First-principles data

crystal	symmetry	functional	volume at 300 K with vibrations by PBEsol [Å³ per atom]
AuAl8	Cmmm, orthorhombic	PBEsol, at 300 K with vibrations	17.28